silicon disulfide (SiS2) (Pa-3)
functional: PBE+D3(BJ)
energy relative to the Ibam structure: 390.8 meV/atom

akimotoite (magnesium metasilicate) (R-3)
functional: LAK
remark: doubtful: it includes the strain energy of another functional's geometry
energy relative to the Ibam structure: 106.8 meV/atom